{"compound": "Sc3Ag4Ge2", "space_group": "P31m", "method": "GGA-PBEsol", "density of states within about 0.4 eV of the Fermi energy [states/eV per atom]": 0.478}